With r²SCAN+rVV10, we obtain for ZnNi2Br6 in P-31m a cell volume per atom of 24 Å^3/atom.
Calculations on Au2MoO4 in Fd-3m with SevenNet-l3i5 (machine-learned potential) yield a cell volume per atom of 15 Å^3/atom.
With GFN1-xTB (tight binding), we obtain for NbCo2NiSi5 (niobium cobalt nickel silicide) in P3m1, #156 (+1% uniaxial strain along [1-100]) a cell volume per atom of 15 Å^3/atom.
Calculations on Al5PAs3Sb in C2 (C2 order with 50% unlike pairs) with DFT (PBEsol) yield a cell volume per atom of 23 Å^3/atom.